First-principles data

formula	symmetry	case	method	remark	result
amorphous HfO2 with 6.7 F atoms/nm²	-	surface O atom (bonded to O and 3 Hf; 4.7 Å below the adsorbate-free surface's top heavy atom; one of 2 alike) beside reacted F2 (split into 2 × F (on Hf)), 0.84 nm⁻² coverage	r²SCAN+rVV10	one small patch, and a learned potential made the glass; the surface is metastable, as it has a lower form; other products may be lower	internuclear distance of the oxygen-oxygen bond 1.46 Å; shortest O-Hf bond distance 2.24 Å; distance from O to its farthest bonded Hf neighbor 2.45 Å
monoclinic ZrO2	P21/c	interstitial O next to interstitial O, charge -2, C1 symmetry	RPBE at r²SCAN's lattice	-	oxygen–oxygen bond distance in the defect centre 1.449 Å
bare anatase TiO2(101)	-	O atom (bonded to O and 2 Ti of the surface) of adsorbed atomic O, coverage 0.86 per nm²	r²SCAN+rVV10	-	oxygen–oxygen bond length to the surface 1.44 Å; shortest O–Ti bond length to the surface 2.01 Å; longest O–Ti bond length to the surface 2.02 Å; z − z(top heavy atom of the adsorbate-free surface) 0.1 Å
H–Ge(100)(2×1) with one Ge–H bond per dimer atom	-	O atom (in O2; bonded to O, and to Ge of the surface; one of 2 alike) of reacted O2 (inserted into a surface Ge-Ge bond), 0.78 nm⁻² coverage	r²SCAN+rVV10	other products may be lower	internuclear distance of the oxygen-oxygen bond 1.47 Å; O(adsorbate)-Ge(surface) bond distance 1.83 Å; z − z(top heavy atom of the adsorbate-free surface) 1.3 Å
sapphire (Al2O3)	-	gallium–oxygen complex (Ga_{Al}–O_{i}), q = +1, point group C1	r²SCAN	-	oxygen–oxygen bond distance in the defect centre 1.351 Å; total spin magnetic moment 1 μ_B